First-principles data

(210) PtAsP surface in P2_13 | r²SCAN (remark: may be polar) | surface energy: 1.70 J/m²
(10-11) YRh5 surface in P6/mmm | r²SCAN | surface energy: 1.98 J/m²
(112) tetragonal Mn3Ge surface | r²SCAN | surface energy: 1.19 J/m²
(010) Ir8As23P surface in Pm | r²SCAN | surface energy: 1.25 J/m²
(0001) Pb5Bi2S8 surface in P-3m1 | r²SCAN | surface energy: 0.03 J/m²
(011) Al2SnO5 surface in Cmcm | r²SCAN | surface energy: 1.20 J/m²
(110) La2Al2Sn surface in P4/mbm | r²SCAN | surface energy: 0.91 J/m²
(310) BaTaO3 surface in Pm-3m | r²SCAN+rVV10 | surface energy: 1.49 J/m²
ScTa(PO4)2(SO4) in Cc, (001) surface | r²SCAN | surface energy: 1.23 J/m²
(22-1) Cu2GaTe3 surface in Cc | r²SCAN+rVV10 | surface energy: 0.58 J/m²
(012) Rb2AgNbSe4 surface in Fddd | r²SCAN+rVV10 | surface energy: 0.26 J/m²
(111) Mg13Ag3 surface in P-6m2 | r²SCAN | surface energy: 0.79 J/m²
(02-21) YScO2 surface in R-3m | PBEsol (remark: perhaps lowered by a distortion) | surface energy: 1.10 J/m²
(0001) Ti2TaMo2 surface in R-3m | r²SCAN | surface energy: 2.43 J/m²
(211) MgCu5 surface in F-43m | r²SCAN | surface energy: 1.46 J/m²
(211) W31In surface in Fm-3m | r²SCAN | surface energy: 3.60 J/m²
(102) PbLu2O2 surface in I4/mmm | r²SCAN | surface energy: 0.94 J/m²
(100) Mg7CdTa16O48 surface in Fmmm | r²SCAN | surface energy: 1.22 J/m²
(101) β-triboron silicide surface | r²SCAN | surface energy: 2.21 J/m²
(110) defect chalcopyrite HgIn2Te4 surface | r²SCAN+rVV10 (remark: may be polar) | surface energy: 0.48 J/m²
(102) AgCu7P8N16 surface in I-4 | r²SCAN (remark: may be polar) | surface energy: 1.56 J/m²
(10-10) Cu2HfSn surface in P6_3/mmc | r²SCAN | surface energy: 1.47 J/m²
(0001) BiInTeO6 surface in P-31c | r²SCAN (remark: may be polar) | surface energy: 1.84 J/m²
(1-20) Mg4Mn5Te3O18 surface in P-1 | r²SCAN+U | surface energy: 1.12 J/m²
(320) wurtzite-derived beryllium silicon nitride surface | r²SCAN (remark: may be polar) | surface energy: 2.67 J/m²
(310) Bi2TiO5 surface in Cmc2_1 | PBEsol | surface energy: 0.61 J/m²
(10-1) Ba16Cu31InO32 surface in C2/m | r²SCAN | surface energy: 0.62 J/m²
(010) ZrVO4 surface in P2/c | r²SCAN+U | surface energy: 0.90 J/m²
(40-1) Cr3Ni7 surface in C2/m | r²SCAN | surface energy: 2.58 J/m²
(401) SrPd3Bi2 surface in C2/m | r²SCAN (remark: perhaps lowered by a distortion) | surface energy: 0.67 J/m²
(01-12) Ag3Sn3Se8 surface in R-3m | r²SCAN+rVV10 | surface energy: 0.40 J/m²
LiNbN2 in R-3m, (0001) surface | r²SCAN (remark: may be polar) | surface energy: 1.90 J/m²